crystal  space group  case  functional  remark  result
yttrium monoaluminate(11-20) surface  R-3c, no. 167  10.5 Å film  SevenNet-l3i5 (machine-learned potential)  -  surface energy 1.21 J/m²
gold  -  slab model of the (111) surface, about 7 Å thick  RPBE  -  density of states within about 0.2 eV of the Fermi level 0.327 states/eV per atom
Sn3Ge6Se4S2Te3  Cm, no. 8  -  PET-OMAD-S (machine-learned potential)  -  transverse speed of sound in a polycrystal 1.903 km/s; elastic Debye temperature 217.8 K
Mg2Cd3Zn3O8  P3m1, no. 156  Au_Mg (site 2 of 2), 16.7% Au  DFT-PBEsol  -  lattice constant a 3.380 Å; lattice constant c 21.96 Å; mean distance from the doped site to its 4 nearest neighbours 2.219 Å; change in volume per atom 1.183 %
ordered Zr0.5Ti0.5O2(100) surface  C2/m, no. 12  18.2 Å film  DFT (LDA)  doubtful: it includes the strain energy of another functional's geometry  surface energy 1.01 J/m²
BiSbS3  R3m, no. 160  -  r2SCAN+D3(BJ)  doubtful: it includes the strain energy of another functional's geometry  formation energy -0.38 eV per atom
Ga3PAsSb(11-20) surface  P3m1, no. 156  4.1 Å film  HSEsol  -  ionization energy 5.66 eV
YSc3InN5  Imm2, no. 44  neutral V_Sc (site 2 of 3), 30-atom cell  DFT (r2SCAN)  doubtful: the moment doesn't fit the electron count, so bands are partly filled on this k-mesh  net spin moment of the cell 2.342 μB; largest spin moment on one atom 0.284 μB
TaWS4  Pmma  sheet, 2 layers  optB88-vdW  -  work function 6.07 eV
Sc4InAl2GaN8  P2/m, no. 10  Ge_Al, 1 in 4  DFT-PBEsol  -  substitution energy 3.07 eV
ordered Cd0.5Zn0.5O  Cmmm, no. 65  -  DFT-PBE  -  volume 15.3 Å³ per atom
GaB2Al3N6  P31m  Hg substituting for B, 16.7% Hg  revTPSS  doubtful: the moment doesn't fit the electron count, so bands are partly filled on this k-mesh  net spin moment of the cell 0.852 μB; largest spin moment on one atom 0.124 μB
Ta2MoC3  C2/m  -  DFT-PBEsol  -  density of states within about 0.4 eV of the Fermi level 0.398 states/eV per atom
Si5C  Imm2, no. 44  -  PBE+D3(BJ)  -  density of states within about 0.4 eV of the Fermi level 0.063 states/eV per atom
rock-salt hafnium(III) nitride(001) surface  -  6.8 Å film  DFT-PBE  -  mean distance to the nearest neighbour 2.204 Å; distance between the film's outermost nuclei 4.732 Å; shortest distance between two atoms 2.133 Å
cadmium indium oxide  I41/amd, no. 141  P_O, 1 in 16  DFT-PBEsol  -  lattice constant a 6.566 Å; lattice constant c 9.380 Å; mean distance from the doped site to its 4 nearest neighbours 2.506 Å; change in volume per atom 3.598 %